WGeSi (space group #107); DFT (r2SCAN) (remark: doubtful: the average over energy may be far from the value at the Fermi level itself, and can even change the other way); electronic density of states near the Fermi level (within about 0.4 eV): 0.147 states/eV per atom
Mo3WSTe7 (space group #156), V_Mo^0 center (site 3 of 3), 36-atom cell, from the pure elements; SevenNet-l3i5 (machine-learned potential) (remark: doubtful: it includes the strain energy of another functional's geometry); energy of formation: 1.82 eV